Computed values

Q: What does DFT (PBEsol) give for a neutral La vacancy defect (next to 2 Al, 8 La and 2 Mg) in MgLa$_6$Al (P4/mmm, #123) (32-atom supercell)?
A: The average DOS within approximately ±0.4 eV of the Fermi level is 1.321 states/eV per atom.

Q: What does r2SCAN+rVV10 give for SnGeCSi$_9$ (Cm, #8)?
A: The average DOS within approximately ±0.4 eV of the Fermi level is 0.090 states/eV per atom.

Task: estimate the revPBE+D3(BJ) result for a neutral Ga vacancy defect (site 2 of 2) in ordered Ga$_{1.5}$Al$_{0.5}$NAs (Cmm2, #35) (32-atom supercell) (remark: doubtful).
Answer: average DOS within approximately ±0.4 eV of the Fermi level 0.177 states/eV per atom

Task: estimate the DFT-LDA result for Fe at the Ga position (next to 1 As and 3 Sb) in InGa$_2$SbAs$_2$ (P3m1, #156) (1-in-8 replacement).
Answer: average DOS within approximately ±0.4 eV of the Fermi level 0.260 states/eV per atom, electron spin polarization in an energy window around E$_F$ -18.57 % and max. atomic spin moment m$_s$ 1.683 μ_B

Task: estimate the DFT (r2SCAN) result for TiRuO$_4$ (Cmmm, #65).
Answer: average DOS within approximately ±0.4 eV of the Fermi level 0.378 states/eV per atom, electron spin polarization in an energy window around E$_F$ -80.49 % and max. atomic spin moment m$_s$ 1.508 μ_B

Task: estimate the DFT (r2SCAN) result for a neutral Mo vacancy defect in ordered W$_{0.5}$Mo$_{0.5}$N (Pmc2$_1$, #26) (32-atom supercell).
Answer: average DOS within approximately ±0.4 eV of the Fermi level 0.358 states/eV per atom

Task: estimate the DFT (r2SCAN) result for C at the N position (site 1 of 4) in Hf$_5$ZrN$_6$ (P2/m, #10) (16.7% C doping).
Answer: average DOS within approximately ±0.4 eV of the Fermi level 0.264 states/eV per atom

Task: estimate the DFT (r2SCAN) result for Co substituting for Ti in Ti2CS (P63/mmc) (1 in 16).
Answer: average DOS within approximately ±0.4 eV of the Fermi level 0.327 states/eV per atom, electron spin polarization in an energy window around E$_F$ -3.95 %, net μ$_{spin}$ per cell 1.885 μ_B and max. atomic spin moment m$_s$ 1.749 μ_B

Task: estimate the DFT-LDA result for a neutral Al vacancy defect in Al$_2$Cu (P$\bar{3}$m1, #164) (27-atom supercell).
Answer: average DOS within approximately ±0.4 eV of the Fermi level 0.318 states/eV per atom

Q: What does revTPSS give for PtNiAl2 (I4/mmm)?
A: The average DOS within approximately ±0.4 eV of the Fermi level is 0.409 states/eV per atom.

Q: What does WC give for LiAg (I4$_1$/amd, #141)?
A: The average DOS within approximately ±0.4 eV of the Fermi level is 0.295 states/eV per atom, the free-carrier plasma energy averaged over all directions is 6.878 eV, the ab-plane unscreened plasma frequency is 6.298 eV, the c-axis unscreened plasma energy is 7.912 eV, the orientationally averaged ρλ figure of merit is 10.44 10⁻¹⁶ Ω m² and the basal-plane ρλ is 12.00 10⁻¹⁶ Ω m².

Q: What does GFN1-xTB (tight binding) give for Ge$_{11}$Si$_4$C (Pm, #6)?
A: The average DOS within approximately ±0.4 eV of the Fermi level is 0.134 states/eV per atom.

Task: estimate the DFT (PBE) result for a neutral Li vacancy defect (next to 4 In and 4 Li) in Li$_2$PdIn (F$\bar{4}$3m, #216) (32-atom supercell).
Answer: average DOS within approximately ±0.4 eV of the Fermi level 0.405 states/eV per atom

Task: estimate the DFT (r2SCAN) result for As substituting for Ge (next to 2 Ni, 3 Pd and 1 Pt) in PtPd2NiGe4 (Pm) (12.5% As).
Answer: average DOS within approximately ±0.4 eV of the Fermi level 0.322 states/eV per atom

Q: What does r2SCAN+rVV10 give for a neutral Sn vacancy defect in Li$_5$Sn$_2$ (R$\bar{3}$m, #166) (28-atom supercell)?
A: The average DOS within approximately ±0.4 eV of the Fermi level is 0.214 states/eV per atom.

Task: estimate the LDA (VWN) result for beta-CoAl (remark: doubtful).
Answer: average DOS within approximately ±0.4 eV of the Fermi level 0.468 states/eV per atom

Q: What does DFT (r2SCAN) give for a neutral O vacancy defect (site 4 of 4) in HfTi$_2$VO$_8$ (Cmm2, #35) (24-atom supercell)?
A: The average DOS within approximately ±0.4 eV of the Fermi level is 0.095 states/eV per atom, the electron spin polarization in an energy window around E$_F$ is 91.26 %, the net μ$_{spin}$ per cell is 4 μ_B and the max. atomic spin moment m$_s$ is 1.387 μ_B.

Task: estimate the DFT (PBEsol) result for Hf at the Zr position in ZrN (P6$_3$/mmc, #194) (12.5% Hf doping).
Answer: average DOS within approximately ±0.4 eV of the Fermi level 0.265 states/eV per atom

Task: estimate the DFT (PBEsol) result for NbW$_2$V$_3$C$_3$ (R3, #146).
Answer: average DOS within approximately ±0.4 eV of the Fermi level 0.467 states/eV per atom and ΔE$_{mix}$ vs. P3m1 NbVC and P3m1 WVC -13.87 meV per atom

Task: estimate the DFT (PBEsol) result for neutral C at an interstitial site in YPtCd (I4mm, #107) (27-atom supercell).
Answer: average DOS within approximately ±0.4 eV of the Fermi level 0.343 states/eV per atom

Task: estimate the DFT (r2SCAN) result for ordered TiS$_{0.5}$SeTe$_{0.5}$ (P$\bar{3}$m1, #164).
Answer: average DOS within approximately ±0.4 eV of the Fermi level 0.478 states/eV per atom

Q: What does revTPSS give for Hf at the Ta position in YTaSi$_2$ (Pmc2$_1$, #26) (12.5% Hf doping)?
A: The average DOS within approximately ±0.4 eV of the Fermi level is 0.342 states/eV per atom.

Q: What does DFT (PBEsol) give for Nb at the Zr position in ZrTi$_2$N$_3$ (P$\bar{3}$m1, #164) (11.1% Nb doping)?
A: The average DOS within approximately ±0.4 eV of the Fermi level is 0.385 states/eV per atom.

Task: estimate the DFT (PBEsol) result for As at the Sn position (next to 2 Ge and 2 Sn) in ordered Sn$_{0.5}$Ge$_{0.25}$Si$_{0.25}$ (Pmm2, #25) (25% As doping).
Answer: average DOS within approximately ±0.4 eV of the Fermi level 0.338 states/eV per atom